At the vdW-DF-cx level, cristobalite-type BAsO4 in I-4 (at 5 GPa) shows an electron effective mass m* of 0.78 m₀. According to r2SCAN meta-GGA, MgGeO2 in R-3m (on the lattice of MgGeN2) has an electron effective mass m* of 0.49 m₀. At the rSCAN level, cubic ordered Na$_{0.25}$Li$_{0.75}$I in Pm$\bar{3}$m shows an electron effective mass m* of 0.31 m₀. At the GGA-PBE level, K4ICl3 in Pm-3m shows an electron effective mass m* of 0.43 m₀. At the RPBE level, tetragonal ordered Sn$_{0.5}$Si$_{0.5}$O$_{2}$ in I4$_{1}$/amd shows an electron effective mass m* of 0.31 m₀. According to GGA-PBEsol, tetragonal PbZnSe$_{2}$ in P$\bar{4}$m2 has an electron effective mass m* of 0.28 m₀. At the DFT-LDA level, ScInN2 in P4/mmm (at 3 GPa) (remark: doubtful) shows an electron effective mass m* of 0.30 m₀. According to GGA-PBEsol, tetragonal ordered Mg$_{0.5}$Cd$_{0.5}$Te in P$\bar{4}$m2 has an electron effective mass m* of 0.12 m₀. At the GGA-PBEsol level, rhombohedral ordered In$_{0.5}$Ga$_{0.5}$N in R$\bar{3}$m shows an electron effective mass m* of 0.28 m₀. According to GGA-PBEsol, LiH in Fm-3m has an electron effective mass m* of 0.27 m₀. According to AM05, GeS$_{2}$-II has an electron effective mass m* of 0.85 m₀. At the GGA-PBEsol level, B2AsSb in R3m (+1.5% uniaxial strain along [0001], other dimensions held) shows an electron effective mass m* of 0.30 m₀. At the mBJ level, antifluorite Li$_{2}$O shows an electron effective mass m* of 0.80 m₀. Experiment gives unstrained CdTe (zincblende, F-43m) an electron mass of 0.11 m_e (300 K). At the AM05+SOC level, zinc-blende CdTe in F-43m (-0.5% biaxial strain in the (110) plane) shows an electron effective mass m* of 0.05 m₀. In experiments on unstrained GaAs (F-43m), the electron mass is 0.068 m_e (Γ valley). At the mBJ level, GaAs (strained +2.25% in shear between [110] and [001]) shows an electron effective mass m* of 0.08 m₀. At the optB88-vdW level, Y2InN3 in P-3m1 (on the lattice of Sc2InN3) shows an electron effective mass m* of 0.39 m₀. At the GGA-PBE level, zinc-blende SiGe in F-43m (-1% biaxial strain in the (001) plane) shows an electron effective mass m* of 0.27 m₀. At the vdW-DF-C09 level, tetragonal ordered In$_{0.5}$Al$_{0.5}$P in P$\bar{4}$m2 shows an electron effective mass m* of 0.31 m₀. At the GGA-PBE level, tetragonal TiSiC$_{2}$ in P$\bar{4}$m2 shows an electron effective mass m* of 0.51 m₀. At the DFT-LDA level, marcasite-type OsSb$_{2}$ shows an electron effective mass m* of 0.67 m₀. At the GGA-PBE level, CaMoO4 in I41/amd shows an electron effective mass m* of 1.23 m₀. According to DFT-LDA, rhombohedral NaTlO$_{2}$ in R$\bar{3}$m has an electron effective mass m* of 0.22 m₀. According to GGA-PBE, antifluorite Rb2S in Fm-3m (+1.5% uniaxial strain along [001]) has an electron effective mass m* of 0.34 m₀. According to PBEsol+D3, GaAl2P2Sb in Cm has an electron effective mass m* of 0.34 m₀. Experiment gives unstrained CdSe (P63mc) an electron mass of 0.13 m_e (at Γ). At the PBE+D3(BJ) level, wurtzite CdSe in P63mc (-3% biaxial strain in the (0001) plane) shows an electron effective mass m* of 0.07 m₀. According to GGA-PBEsol, ScAlN2 in P-4m2 (-0.75% biaxial strain in the (100) plane) has an electron effective mass m* of 0.60 m₀. In the lab, unstrained ZnO (P63mc) shows an electron mass of 0.27 m_e (mean value). At the GGA-PBEsol level, ZnO (+1.6% (0001) biaxial strain) shows an electron effective mass m* of 0.13 m₀. At the GLLB-SC level, trigonal SrAlSiH in P3m1 shows an electron effective mass m* of 0.32 m₀. At the GGA-PBEsol level, trigonal Ga$_{2}$InN$_{3}$ in P3m1 shows an electron effective mass m* of 0.07 m₀. According to GGA-PBEsol, cubic Li$_{3}$As in Fm$\bar{3}$m has an electron effective mass m* of 0.41 m₀. According to GGA-PBEsol, trigonal Sc$_{2}$AlN$_{3}$ in P3m1 has an electron effective mass m* of 1.50 m₀. According to r2SCAN meta-GGA, rhombohedral InAlO$_{3}$ in R3m (-2.4% (0001) biaxial strain) has an electron effective mass m* of 0.30 m₀.